Formula & System & Functional & Remark & Result \\
\hline
(V_O + Cl) near the interface of amorphous Al$_{2}$O$_{3}$ with overlying orthorhombic Hf$_{0.5}$Zr$_{0.5}$O$_{2}$(100) & 0.0 Å into the amorphous Al2O3 from interface 1 & r²SCAN & one site in one model; one charge is only metastable; the same calculation in HSE06 missed its lab check & ε(-1/-2) − E$_{VBM}$ (orthorhombic Hf$_{0.5}$Zr$_{0.5}$O$_{2}$) 4.72 eV \\
Hf substituting for Si near the interface of orthorhombic-phase Hf$_{0.5}$Zr$_{0.5}$O$_{2}$(100) on amorphous SiO$_{2}$ & 2.1 Å into the amorphous SiO2 from interface 2, at a site bonded to 4 O & r²SCAN & one site in one model; a metastable level in HSE06; includes a wider rearrangement of the stack; not converged with the cell's size; the same calculation in HSE06 missed its lab check & ε(+1/0) − E$_{VBM}$ (orthorhombic Hf$_{0.5}$Zr$_{0.5}$O$_{2}$) 0.94 eV \\